Computed values

* RuRh2Pt (I-4m2): DFT-HSE06 Debye temperature Θ_D from the average sound velocity 476.7 K
* BaAg2GeSSe3 (P1), +2% uniaxial strain along [100]: DFT-r2SCAN (remark: without LO-TO splitting) ω_max(Γ) 360 cm-1
* rhombohedral AuB₄ (R3̄m): TM N(E) within ~0.2 eV of E_F 0.279 states/eV per atom
* rhombohedral AgBa₂As (R3̄m): HLE16 conduction-band effective mass 0.50 m_0
* orthorhombic ZnHgCd₂Te₄ (Pmm2): N12 hole conductivity effective mass (directional harmonic mean) 0.089 m_0, Voigt–Reuss–Hill shear modulus 16.39 GPa, VRH-averaged elastic modulus E 43.26 GPa, ν_H 0.320, polycrystalline longitudinal sound velocity 3.138 km s⁻¹
* hexagonal InCd₂N (P6₃/mmc): DFT-r2SCAN formation energy per atom 0.4 eV per atom
* monoclinic BiLaRa₂O₆ (C2/m): DFT-PBEsol V/N 17 A^3/atom
* tetragonal ScY₂MgAs (P4/mmm): DFT-r2SCAN N(E) within ~0.2 eV of E_F 0.941 states/eV per atom
* orthorhombic nickel monoaluminide (Pmmn): DFT-r2SCAN N(E) within ~0.2 eV of E_F 0.562 states/eV per atom, mean carrier speed at the Fermi energy 4.951 10⁵ m/s
* rhombohedral Al₃VZr₂ (R3̄m), uniaxially strained by +1.2% along [0001]: DFT-HSE06 (remark: without LO-TO splitting) ω_max(Γ) 455 cm-1
* Ga5Al3P8 (R3m): DFT-r2SCAN V/N 20 A^3/atom
* CsYIn2Br6 (R3): MACE-MPA-0 (machine-learned potential) formation energy per atom -1.6 eV per atom